HSE06-D3(BJ)//r2SCAN+rVV10 run on α-AlF3 (01-12) surface with one additional AlF3 unit on it, reaction Al* + 3 F* + CH3COOH(g) → AlF2(CH3COO)(g) + HF(g) at the added Al atom (originally bonded to 5 F), lateral cell area of 1.92 nm² (remark: r2SCAN+rVV10 missed its lab check on which materials etch) finished: overall reaction energy per removed atom = 2.69 eV